Calculations on Re2Al3Si in P4mm with DFT-r2SCAN yield an orientationally averaged coefficient of linear thermal expansion α_L at 300 K from fully quasiharmonic r²SCAN calculations of 7.3 ×10⁻⁶ K⁻¹ and a r²SCAN fraction of the positive part of CTE(300 K) compensated by modes with γ_i < 0 of 0.00 %.